Simulation summary

Q: What does PBEsol give for Nb2IrBe2 in Immm?
A: The B0 is 216 GPa.

Task: estimate the r2SCAN result for MnTi3N4 in R-3m.
Answer: B0 247 GPa

Task: estimate the r2SCAN result for Ho2RuPt in Fm-3m.
Answer: B0 130 GPa

Q: What does r2SCAN give for LaY2BiTa2O12 in P2/c?
A: The B0 is 132 GPa.

Task: estimate the r2SCAN result for Ta5Ga3N in P63/mcm.
Answer: B0 216 GPa

Task: estimate the r2SCAN result for Mg3Zn2In5N5S5 in Pmc21.
Answer: B0 95 GPa

Q: What does r2SCAN give for Ta3B2C in Cmmm?
A: The B0 is 305 GPa.

Q: What does r2SCAN give for BeZn2P2 in P42/nmc?
A: The B0 is 74 GPa.